Simulation summary

The (100) facet of Ti5NbN6 in C2/m, no. 12 (9.0 Å thick) was studied in DFT-r2SCAN, where its density of states within about 0.2 eV of the Fermi level equals 0.428 states/eV per atom.
Ta2VC3 in Immm, no. 71 was studied in DFT-PBE, where its density of states within about 0.2 eV of the Fermi level equals 0.424 states/eV per atom.
A slab model of the (001) surface of ZrSb (around 8 angstroms thick, outermost antimony swapped out for lead) was studied in DFT-PBE, where its density of states within about 0.2 eV of the Fermi level equals 0.841 states/eV per atom.
Within DFT-PBE, Nb3Se2S4 in P1, no. 1 is found to have a density of states within about 0.2 eV of the Fermi level of 0.849 states/eV per atom.
Within DFT-r2SCAN, WCo in P-6m2, no. 187 is found to have a density of states within about 0.2 eV of the Fermi level of 0.885 states/eV per atom, a spin polarisation near the Fermi level of -19.71 % and a largest spin moment on one atom of 1.061 μB.
The (100) facet of LaZn2InAs in P4/nmm, no. 129 (9.4 Å thick) was studied in DFT-PBE, where its density of states within about 0.2 eV of the Fermi level equals 0.590 states/eV per atom.
Within DFT-r2SCAN, Nb4V2C3 in C2/m, no. 12 is found to have a density of states within about 0.2 eV of the Fermi level of 0.430 states/eV per atom.
Si2CGe in R3m, no. 160 was studied in DFT-PBEsol, where its density of states within about 0.2 eV of the Fermi level equals 0.228 states/eV per atom and its mean Fermi velocity equals 7.875 10⁵ m/s.
Within DFT (LDA), VMoN2 in P-6m2, no. 187 is found to have a density of states within about 0.2 eV of the Fermi level of 0.481 states/eV per atom and a mean Fermi velocity of 4.174 10⁵ m/s.
Within vdW-DF2, Fe3Ni2 in R-3m, no. 166 is found to have a density of states within about 0.2 eV of the Fermi level of 1.008 states/eV per atom, a spin polarisation near the Fermi level of -69.15 % and a largest spin moment on one atom of 2.623 μB. Experimentally, Fe0.6Ni0.4 (alloy, Fm-3m) has an ordered moment of 2.44 μB (polycrystal, for Fe, 298 K, disordered, neutron scattering).
The (001) facet of B1 InN (9.3 Å thick) was studied in DFT-PBE (remark: doubtful), where its density of states within about 0.2 eV of the Fermi level equals 0.059 states/eV per atom.
The (11-20) facet of Ni2SbAs in P-6m2, no. 187 (5.6 Å thick) was studied in DFT-PBEsol (remark: doubtful), where its density of states within about 0.2 eV of the Fermi level equals 0.720 states/eV per atom.